Q: What does r²SCAN with HSE06 band edges give for an In atom occupying a Cd lattice site in CdSO4·H2O [#14] (in the growth that favours it most)?
A: The midgap formation energy is 0.26 eV.

Q: What does r²SCAN with HSE06 band edges give for interstitial H in Sr3P6O6N8 [P-3] (in the growth that favours it most)?
A: The midgap formation energy is 1.56 eV.

Q: What does r²SCAN with HSE06 band edges give for a N atom occupying a S lattice site in AlBeLa3S7 [#173] (site 6c at 0.08 0.22 0.55, in the growth that favours it most)?
A: The midgap formation energy is 2.14 eV.

Task: estimate the r²SCAN with HSE06 band edges result for O on P's site in Zn2Ge2AsP3 [C2] (site 2b at 0 0.76 0.5, in the growth that favours it most).
Answer: midgap formation energy 1.81 eV

Task: estimate the r²SCAN with HSE06 band edges result for a vacancy on the Ag sublattice in silver fluorosulfonate [#4] (site 2a at 0.21 0 0.19, in the growth that favours it most) (remark: further charges may be stable; Its formation energy is below zero at every Fermi level, so either the crystal takes up this defect in bulk, or a competing phase that would limit it isn't listed).
Answer: midgap formation energy -0.87 eV

Task: estimate the r²SCAN+rVV10 with HSE06 band edges result for S vacancy in Cu2CdSnTe2S2 [Fmm2] (in the growth that favours it most) (remark: further charges may be stable).
Answer: midgap formation energy 1.15 eV

Task: estimate the r²SCAN with HSE06 band edges result for a W atom occupying a Zn lattice site in sphalerite zinc monoselenide (in the growth that favours it most).
Answer: midgap formation energy 3.44 eV

Task: estimate the r²SCAN with HSE06 band edges result for a vacancy on the Ge sublattice in dicalcium germanide [#62] (in the growth that favours it most) (remark: further charges may be stable).
Answer: midgap formation energy 0.75 eV

Task: estimate the r²SCAN with HSE06 band edges result for the H interstitial in GaNOZn [#29] (in the growth that favours it most).
Answer: midgap formation energy 1.08 eV

Task: estimate the r²SCAN with HSE06 band edges result for Ti on Ta's site in Bi3TaO7 [P-1] (site 1a at 0 0 0, in the growth that favours it most).
Answer: midgap formation energy -0.06 eV

Task: estimate the r²SCAN with HSE06 band edges result for Pb on Si's site in diamond cubic Si [Fd-3m] (in the growth that favours it most).
Answer: midgap formation energy 1.37 eV

Task: estimate the r²SCAN+rVV10 with HSE06 band edges result for a Sb self-interstitial in Al2Cs3Sb3 [#11] (in the growth that favours it most).
Answer: midgap formation energy 1.74 eV